Simulation summary

At the GGA-PBEsol level, SiSn (space group I$\bar{4}$m2, tetragonal) (at 6 GPa) shows a length of lattice vector a of 5.192 angstrom, a lattice parameter c of 2.908 angstrom, a density of 6.220 g/cm³, an average nearest-neighbour interatomic distance of 2.696 angstrom, a shortest center-to-vertex distance in the Sn coordination polyhedron of 2.696 angstrom and a distance from Sn to its farthest first-shell neighbor of 2.908 angstrom.

According to LDA, NbTa$_{3}$O$_{10}$ (space group Pm, monoclinic) (+0.8% biaxial strain in the (001) plane) has a length of lattice vector a of 3.881 angstrom, a b-axis lattice constant of 3.837 angstrom, a lattice parameter c of 12.81 angstrom, a density of 6.926 g/cm³, an average nearest-neighbour interatomic distance of 1.887 angstrom and a shortest center-to-vertex distance in the Nb coordination polyhedron of 1.796 angstrom.

According to GGA-PBE, MoVTi$_{2}$N$_{4}$ (space group Cm, monoclinic) (+1.2% biaxial strain in the (010) plane) has a length of lattice vector a of 10.10 angstrom, a b-axis lattice constant of 2.939 angstrom, a lattice parameter c of 5.346 angstrom, a density of 6.372 g/cm³, an average nearest-neighbour interatomic distance of 2.047 angstrom and a shortest center-to-vertex distance in the V coordination polyhedron of 2.017 angstrom.

According to r²SCAN, Hf3Nb2O10 (space group I4/mmm) has a length of lattice vector a of 3.552 angstrom, a lattice parameter c of 24.93 angstrom, a density of 9.305 g/cm³ and an average nearest-neighbour interatomic distance of 2.166 angstrom.

At the GGA-PBEsol level, TiSnN$_{2}$ (space group R$\bar{3}$m, rhombohedral) (at 5 GPa) shows a length of lattice vector a of 3.058 angstrom, a lattice parameter c of 17.34 angstrom, a density of 6.902 g/cm³, an average nearest-neighbour interatomic distance of 2.190 angstrom, a shortest center-to-vertex distance in the Sn coordination polyhedron of 2.510 angstrom and a distance from Sn to its farthest first-shell neighbor of 2.510 angstrom.

According to rev-vdW-DF2, TlAuAsCl (space group P3m1, trigonal) (at 4 GPa) has a length of lattice vector a of 4.224 angstrom, a lattice parameter c of 6.937 angstrom, a density of 7.928 g/cm³, an average nearest-neighbour interatomic distance of 2.645 angstrom, a shortest center-to-vertex distance in the Cl coordination polyhedron of 2.830 angstrom and a distance from Cl to its farthest first-shell neighbor of 2.830 angstrom.

According to GGA-PBEsol, VTiO$_{4}$ (space group I4$_{1}$md, tetragonal) has a length of lattice vector a of 6.443 angstrom, a lattice parameter c of 5.803 angstrom, a density of 4.489 g/cm³ and an average nearest-neighbour interatomic distance of 1.855 angstrom.

According to LDA, VInSe$_{4}$ (space group Cmmm, orthorhombic) (at 5 GPa) has a length of lattice vector a of 8.332 angstrom, a b-axis lattice constant of 8.435 angstrom, a lattice parameter c of 3.713 angstrom, a density of 6.129 g/cm³, an average nearest-neighbour interatomic distance of 2.420 angstrom and a mean bond length between the In site and its 6 nearest neighbours of 2.613 angstrom.

According to GGA-PBE, YNi4As2 (space group P42/mnm) has a length of lattice vector a of 7.237 angstrom and a lattice parameter c of 3.779 angstrom.

At the PBE+D3(BJ) level, ScSb$_{3}$Se$_{4}$Te$_{2}$ (space group R3m, rhombohedral) (-0.5% biaxial strain in the (0001) plane) shows a length of lattice vector a of 4.027 angstrom, a lattice parameter c of 57.87 angstrom, a density of 6.017 g/cm³, an average nearest-neighbour interatomic distance of 2.849 angstrom, a shortest center-to-vertex distance in the Sb coordination polyhedron of 2.782 angstrom and a distance from Sb to its farthest first-shell neighbor of 3.041 angstrom.

According to GGA-PBEsol, zinc-blende aluminum antimonide has a length of lattice vector a of 6.168 angstrom, a density of 4.210 g/cm³, an average nearest-neighbour interatomic distance of 2.671 angstrom and a minimum distance from Al to any other atom of 2.671 angstrom. Experimentally, it has a = 6.135 Å (zinc blende) and a density of 4.26 g/cm³ (300 K).

According to GGA-PBE, Co$_{6}$W$_{6}$B (space group Fd$\bar{3}$m, cubic) has a length of lattice vector a of 10.92 angstrom.

At the GGA-PBE level, an isolated sheet of SnZnBr$_{6}$ shows a length of lattice vector a of 6.737 angstrom, an average nearest-neighbour interatomic distance of 2.650 angstrom and a thickness d from the bottommost to the topmost atom of 3.060 angstrom.

According to PBE+U, V$_{2}$CaF$_{10}$ (space group C2, monoclinic) has a length of lattice vector a of 9.092 angstrom, a b-axis lattice constant of 6.639 angstrom, a lattice parameter c of 7.701 angstrom and an interaxial angle β in the conventional cell of 115.6 degrees.

According to rev-vdW-DF2, MoTaSe$_{4}$ (space group P$\bar{6}$m2, hexagonal) has a length of lattice vector a of 3.377 angstrom, a lattice parameter c of 12.97 angstrom, a density of 7.686 g/cm³, an average nearest-neighbour interatomic distance of 2.571 angstrom, a shortest center-to-vertex distance in the Se coordination polyhedron of 2.552 angstrom and a distance from Se to its farthest first-shell neighbor of 2.589 angstrom.

According to GGA-PBE, tantalum(V) oxide (space group Pmm2, orthorhombic) (+1.6% uniaxial strain along [010]) has a length of lattice vector a of 3.873 angstrom, a b-axis lattice constant of 7.535 angstrom, a lattice parameter c of 6.189 angstrom, a density of 8.125 g/cm³, an average nearest-neighbour interatomic distance of 1.949 angstrom and a shortest center-to-vertex distance in the O coordination polyhedron of 1.927 angstrom. In experiments on unstrained Ta2O5 (rhombic), the density is 8.2 g/cm³.